DFT results

compound & system & method & remark & 17O isotropic hyperfine interaction at the main spin-bearing atom, charge state -1 [MHz] \\
\hline
O interstitial near the amorphous HfO$_{2}$/amorphous In$_{3}$GaZn$_{2}$O$_{8}$ interface & 5.8 Å into the amorphous In3GaZn2O8 from interface 2, bonded to 1 O at charge +2, bonded to 1 Ga + 2 In + 1 Zn at charge -2 & HSE06 hybrid DFT & one site in one model; the defect moves or rebonds away from this site; this method missed its lab check & -60.7 \\